Calculated properties

HfRh<sub>5</sub> in Cmmm, (001) plane strained biaxially by +1%; PET-OMAD-S (machine-learned potential); strain-induced change in total energy: 3.120 meV atom⁻¹; average in-plane stress (σ<sub>xx</sub> + σ<sub>yy</sub>)/2 (tensile > 0): 3.469 GPa
Ag<sub>3</sub>CoNi<sub>4</sub> in P4mm, (100) plane strained biaxially by -1.5%; MACE-MPA-0 (machine-learned potential); strain-induced change in total energy: 3.289 meV atom⁻¹; average in-plane stress (σ<sub>xx</sub> + σ<sub>yy</sub>)/2 (tensile > 0): -2.662 GPa
NbTa<sub>5</sub> in P-3m1, +0.75% strain applied along the [0001] axis; SevenNet-l3i5 (machine-learned potential); strain-induced change in total energy: 0.125 meV atom⁻¹; applied uniaxial stress (σ > 0 for tension): 0.293 GPa
Y4Zn4AlPb in P4/m, -2.4% biaxial strain in the (100) plane, other dimensions held; PET-MAD-S 1.6 (machine-learned potential); strain-induced change in total energy: 12.96 meV atom⁻¹; average in-plane stress (σ<sub>xx</sub> + σ<sub>yy</sub>)/2 (tensile > 0): -4.134 GPa
La<sub>2</sub>Mo<sub>4</sub>O<sub>15</sub> in P2<sub>1</sub>/c, (001) plane strained biaxially by +1%; MACE-MPA-0 (machine-learned potential); strain-induced change in total energy: 0.624 meV atom⁻¹; average in-plane stress (σ<sub>xx</sub> + σ<sub>yy</sub>)/2 (tensile > 0): 0.626 GPa
AgAlCu<sub>2</sub> in Pm, -1.2% strain applied along the [010] axis; r2SCAN meta-GGA (remark: doubtful); strain-induced change in total energy: 0.484 meV atom⁻¹
Ge<sub>2</sub>Se<sub>5</sub>Sn<sub>4</sub>Te in P3m1, +4.5% [1-100]/[11-20] shear strain; r2SCAN meta-GGA; strain-induced change in total energy: 5.128 meV atom⁻¹; shearing stress (τ): 1.326 GPa
Pb<sub>4</sub>Se<sub>5</sub>Sn in R-3m, +2.4% strain applied along the [1-100] axis; GGA-PBEsol; strain-induced change in total energy: 2.613 meV atom⁻¹; applied uniaxial stress (σ > 0 for tension): 1.278 GPa